| Formula | Space group | System | Functional | Result |
|---|---|---|---|---|
| NaClF | I4/mmm, no. 139 | - | HSE | calculated bandgap 3.49 eV |
| Sn2Zn3Te2O3 | P1 | - | r2SCAN+D3(BJ)-ATM | calculated bandgap 0.82 eV |
| Ir₆CrSc | P4/mmm, no. 123 | - | PBEsol+DMFT | largest long-lived d-shell local moment in the paramagnetic state 0.322 μ_B; largest instantaneous d-electron local moment 2.075 μ_B; quasiparticle mass enhancement 1.077 |
| ordered Cs₀.₅Li₀.₅O₄Br₀.₅Cl₀.₅ | R3m, no. 160 | - | MACE-MPA-0+D3(BJ) (machine-learned potential) | bulk modulus B 16 GPa |
| WTeO6 | P6/mmm | - | r²SCAN | volume per atom 14.6 Å³/atom |
| CuAgB2Se4 | I-4 | +1.5% biaxial strain in the (001) plane, other dimensions held | BEEF-vdW | total energy per atom referenced to zero strain 4.202 meV atom⁻¹; average in-plane stress (σ_xx + σ_yy)/2 (tensile > 0) 2.338 GPa |
| Cu₇Nb | Fm3̄m, no. 225 | under biaxial strain of +0.8% in the (001) plane | SevenNet-0 (machine-learned potential) | total energy per atom referenced to zero strain 0.329 meV atom⁻¹; average in-plane stress (σ_xx + σ_yy)/2 (tensile > 0) 0.482 GPa |
| Ba2Pd6GeAs | R-3m | - | r²SCAN | bulk modulus B 92 GPa |